First-principles data

Within PBEsol, the (110) surface of Au$_{3}$Zr$_{2}$Mg [P4/mmm] (8.7 Å film) is found to have a work function of 3.99 eV.

Within PET-OMAD-S (machine-learned potential), ordered BaIn$_{2.5}$Al$_{1.5}$ [P$\bar{4}$m2] is found to have a formation energy of -0.32 eV/atom.

AuPt$_{4}$ [I4/m] was studied in PBEsol, where its volume equals 15.4 Å³/atom.

A neutral manganese-site vacancy in SnAgMn$_{2}$Se$_{4}$ [I$\bar{4}$2m] (32-atom cell) was studied in LDA, where its density of states within about 0.4 eV of the Fermi level equals 0.303 states/eV per atom, its spin polarisation near the Fermi level equals -9.35 %, its net spin moment of the cell equals 3.801 μB and its largest spin moment on one atom equals 4.432 μB.

Within r2SCAN, Mn2Au3Al [P4mm] is found to have a magnetic moment of 1.44 μB/atom.

The neutral lithium interstitial in AlLuO$_{3}$ [Imma] (40-atom cell) was studied in HSE06, where its calculated widest gap near the Fermi level equals 5.490 eV, its calculated gap between filled and empty levels equals 0.164 eV, its net spin moment of the cell equals 1 μB and its largest spin moment on one atom equals 0.113 μB.

Ti2FeIr [P4/mmm] was studied in PBEsol, where its density of states within about 0.4 eV of the Fermi level equals 0.762 states/eV per atom, its spin polarisation near the Fermi level equals 32.48 % and its largest spin moment on one atom equals 0.940 μB.

The (010) surface of Sr2CeIrO6 [P21/c] (11.7 Å film) was studied in HISS, where its magnetic moment equals 0.10 μB/atom.

The (11$\bar{2}$0) surface of ZnIr$_{3}$ [P$\bar{6}$m2] (8.2 Å film) was studied in HSE06, where its work function equals 4.63 eV.

ZrGeO$_{4}$ [I4$_{1}$/amd] was studied in PBEsol, where its formation energy equals -2.62 eV/atom.

Substitutional nickel on the titanium site in L12 Pd$_{3}$Ti (1 in 8) was studied in PBEsol, where its spin polarisation near the Fermi level equals -19.90 %, its net spin moment of the cell equals 1.2 μB and its largest spin moment on one atom equals 0.786 μB.

Within r2SCAN, the (11$\bar{2}$0) surface of Sr$_{2}$AsI [R$\bar{3}$m] (18.2 Å film) is found to have a surface energy of 0.68 J/m2.